Computed values

| formula | case | functional | remark | ΔE_B(Ga 1s, initial state) with respect to the pristine-film Ga average [eV] | Ga 1s BE shift (initial state only, same atom, defective minus pristine) [eV] |
|---|---|---|---|---|---|
| reduced-density amorphous InGaZnO₄ (ρ = 5.53 g cm⁻³) | Ga atom (bonded to 4 O; 3.23 Å from the defect) at interstitial H (charge -1; as a hydroxyl; nearest metals In at 2.5 Å, Ga at 2.5 Å, Ga at 2.6 Å, Zn at 2.6 Å and In at 3.1 Å) | r²SCAN | not checked against measurements; a learned potential made the glass; metals trap two of the electrons, and in HSE06 such forms are almost never as stable as charge +1; includes a lasting rearrangement of the glass; without the cell's charged background, about 0.2 eV higher per unit of positive charge; with the core hole its sign may differ | -0.18 | 0.08 |